First-principles data

1. the transition state of the gas-phase protolysis SiCl(CH3)3 + CH3CH2OH → SiCl(CH3)2(OCH2CH3) + CH4, singlet path: ωB97X-D3(BJ) interatomic distance R(H-C) of the incipient bond 1.51 Å, Mayer bond order (MBO) of the H–C bond being formed 0.33